Relaxed structures from a DFT study of Mn on Ga's site next to interstitial F in GaN (P63mc)

They can include metastable forms, forms that only their symmetry keeps from distorting, and reference structures, such as a clean host or a free molecule. Many lattices were held, and may come from another functional. Learned potentials proposed many of the starting structures, and made any amorphous part.

A supercell with the defect (1 F, 77 Ga, 1 Mn and 78 N atoms, charge -1, net moment 4 μB), relaxed in HSE06:
157
Lattice="11.1438 -2.7574 5.1846 -1.592 -8.2721 10.3692 6.3679 -5.5148 -10.3692" pbc="T T T"
N 7.958 -6.439 -8.421
Ga 6.366 -7.347 -7.78
N 12.748 -7.353 -5.818
N 6.366 -7.349 -5.825
N 9.554 -7.349 -5.827
N 4.743 -4.615 -5.768
Ga 6.372 -9.188 -5.196
Ga 4.77 -6.449 -5.165
Ga 7.96 -6.434 -5.182
Ga 11.149 -6.439 -5.179
N 6.376 -9.186 -3.253
N 9.561 -9.185 -3.247
N 12.731 -9.194 -3.228
N 15.901 -9.21 -3.223
N 4.773 -6.445 -3.217
N 7.956 -6.435 -3.227
N 11.133 -6.436 -3.227
N 3.177 -3.681 -3.215
N 6.363 -3.68 -3.229
Ga 4.765 -10.09 -2.625
Ga 7.967 -10.108 -2.608
Ga 11.138 -10.111 -2.591
Ga 14.318 -10.121 -2.591
Ga 6.368 -7.361 -2.585
Ga 9.544 -7.355 -2.59
Ga 12.717 -7.356 -2.586
Ga 4.774 -4.602 -2.591
Ga 7.956 -4.596 -2.593
Ga 15.858 -7.388 -2.534
N 6.423 -12.99 -0.734
N 8.008 -10.085 -0.685
N 4.7 -10 -0.733
N 11.155 -10.112 -0.637
N 14.324 -10.111 -0.64
N 12.726 -7.352 -0.632
N 3.162 -7.322 -0.637
N 6.374 -7.335 -0.637
N 9.554 -7.343 -0.636
N 4.782 -4.601 -0.636
N 7.965 -4.59 -0.637
N 11.14 -4.595 -0.644
N 3.204 -1.868 -0.636
Ga 7.951 -11.962 -0.009
Ga 11.144 -11.951 0.003
Mn 4.803 -11.931 0.025
Ga 14.319 -11.949 -0.015
Ga 6.355 -9.194 -0.008
Ga 9.557 -9.189 -0.01
Ga 12.736 -9.191 0.004
Ga 4.776 -6.438 0
Ga 7.959 -6.43 0.005
Ga 11.138 -6.43 0.003
Ga 14.313 -6.434 0.021
Ga 3.19 -3.69 0
Ga 6.371 -3.678 0
Ga 1.602 -0.949 -0.016
F 6.259 -11.093 0.724
N 14.31 -11.937 1.922
N 3.178 -9.189 1.948
N 9.567 -14.72 1.958
N 8.022 -11.993 2.003
N 11.156 -11.952 1.958
N 9.549 -9.192 1.951
N 12.729 -9.189 1.957
N 6.363 -9.114 2.004
N 1.588 -6.432 1.955
N 4.77 -6.418 1.956
N 7.966 -6.414 1.961
N 11.137 -6.436 1.956
N 3.183 -3.674 1.954
N 6.374 -3.677 1.956
N 9.56 -3.663 1.957
N 4.668 -12.009 2.101
Ga 6.353 -12.862 2.597
Ga 9.578 -12.884 2.616
Ga 12.744 -12.866 2.593
Ga 4.773 -10.123 2.598
Ga 7.945 -10.119 2.581
Ga 11.136 -10.114 2.59
Ga 14.319 -10.113 2.597
Ga 3.186 -7.355 2.586
Ga 9.544 -7.357 2.591
Ga 12.727 -7.354 2.598
Ga 6.367 -7.319 2.615
Ga 1.592 -4.593 2.586
Ga 4.776 -4.588 2.591
Ga 7.971 -4.583 2.597
Ga 11.146 -4.596 2.591
Ga 3.184 -1.831 2.586
Ga 6.38 -1.842 2.596
N 12.718 -12.865 4.547
N 1.596 -10.117 4.544
N 7.954 -10.112 4.549
N 11.135 -10.11 4.548
N 3.187 -7.353 4.541
N 9.544 -7.356 4.548
N 1.596 -4.592 4.536
N 4.78 -4.59 4.544
N 11.135 -4.611 4.545
N 14.356 -15.606 4.559
N 6.366 -12.873 4.563
N 9.558 -12.876 4.571
N 4.771 -10.105 4.564
N 6.367 -7.333 4.57
N 12.727 -7.348 4.551
N 7.969 -4.583 4.552
Ga 12.75 -14.699 5.196
Ga 4.764 -11.954 5.175
Ga 7.957 -11.952 5.18
Ga 11.139 -11.948 5.192
Ga 14.308 -11.926 5.169
Ga 3.182 -9.19 5.188
Ga 6.364 -9.186 5.179
Ga 9.541 -9.195 5.181
Ga 12.722 -9.182 5.186
Ga 1.596 -6.432 5.172
Ga 4.771 -6.427 5.19
Ga 7.962 -6.424 5.19
Ga 11.134 -6.436 5.185
Ga 3.188 -3.671 5.176
Ga 6.373 -3.674 5.188
Ga 9.567 -3.663 5.195
N 12.707 -14.714 7.148
N 7.957 -11.949 7.139
N 11.143 -11.949 7.145
N 3.18 -9.193 7.142
N 6.364 -9.194 7.137
N 9.549 -9.192 7.137
N 1.6 -6.433 7.114
N 4.771 -6.433 7.141
N 7.954 -6.441 7.142
N 11.14 -6.434 7.139
Ga 0.01 -7.376 7.743
Ga 9.547 -12.869 7.773
Ga 12.74 -12.873 7.775
Ga 1.589 -10.113 7.782
Ga 4.773 -10.114 7.775
Ga 7.955 -10.111 7.772
Ga 11.142 -10.111 7.773
Ga 3.177 -7.353 7.781
Ga 6.359 -7.359 7.773
Ga 9.55 -7.354 7.773
N 4.782 -10.114 9.732
N 7.962 -10.109 9.725
N 11.146 -10.112 9.723
N 3.202 -7.362 9.729
N 6.366 -7.359 9.724
N 9.552 -7.35 9.723
Ga 11.145 -11.956 10.352
Ga 7.963 -11.943 10.37
Ga 3.188 -9.194 10.37
Ga 6.371 -9.193 10.37
Ga 9.555 -9.19 10.359
N 11.144 -11.975 12.29
N 6.38 -9.193 12.328
N 9.562 -9.185 12.302
Ga 7.984 -10.095 12.968
